1. bare W(110), SiH2I2 adsorbed on a full inhibitor layer of (dimethylamino)trimethylsilane (bound by SiMe3(NMe2) → SiC5H14N* + ½ H2; 2.0 per nm²), less one molecule per cell,, 1.48 nm² cell: r²SCAN+rVV10 shortest distance from the molecule's H to the surface's W 1.85 angstrom, shortest distance from the molecule's Si to the surface's W 2.45 angstrom, height of the precursor's Si relative to the undisturbed layer's topmost non-H atom -2.8 angstrom, adsorbate net charge from Bader analysis -0.92 e